Computed values

isolated slab with 8 metal-atom layers built from bulk ferroelectric Pca21 HfO$_{2}$ in the (011) orientation, polar axis [001], HF-covered surfaces (1 HF/37 Å² each) by r²SCAN+rVV10 (remark: not checked against measurements; it may have no barrier to the lower form; only metastable) → spacing between cation layers 7 and 8 (counted from the polarization's positive face) 1.582 Å
isolated slab with 8 metal-atom layers built from bulk ferroelectric Pca21 ZrO$_{2}$ in the (101) orientation, [001] polar axis, NH groups replacing oxygen one for one, 3 per 37 Å² on each face, face polarity from the unrelaxed cut by r²SCAN+rVV10 (remark: not checked against measurements; the film left that phase as it relaxed, and what it became depends on the search) → spacing between cation layers 7 and 8 (counted from the polarization's positive face) 1.527 Å
a free-standing (101) film of 8 cation layers cut from polar orthorhombic (Pca21) Hf0.5Zr0.5O2, polar axis c, Hf and Zr in alternate planes, in-plane lattice relaxed, with areas as cut, bare, faces named by its polarization as cut by r²SCAN+rVV10 (remark: not checked against measurements; the film left that phase as it relaxed, and what it became depends on the search) → spacing between cation layers 7 and 8 (counted from the polarization's positive face) 1.784 Å
unsupported (210) nanosheet of 16 cation layers taken from cubic rock-salt MgO (Fm-3m), 2×1 slab, coverage of 4 H$_{2}$O per 39 Å² on each face by r²SCAN+rVV10 (remark: not checked against measurements) → spacing between cation layers 7 and 8 (counted from the surface, mean of both faces) 0.934 Å, spacing between cation layers 8 and 9 (counted from the surface, mean of both faces) 0.938 Å